Crystal; System; Method; Remark; log10 of the first-order rate constant (s⁻¹) for crossing the reaction barrier at 25 °C; log10 of the first-order rate constant (s⁻¹) for crossing the reaction barrier at 250 °C; log10 of the first-order rate constant (s⁻¹) for crossing the reaction barrier at 600 °C
Si(111), with one H on each top Si atom; etch step (*Si)GeI3 → *SiI + GeI2(g) (GeI2 leaving), 1.15 nm² cell; transition-state theory on HSE06-D3(BJ)//r²SCAN+rVV10; r2SCAN+rVV10 missed its lab check on barriers; -5.1; 2.6; 6.6